## niobium diantimonide [No. 12]
r2SCAN results
density of states within about 0.4 eV of the Fermi energy: 0.214 states/eV per atom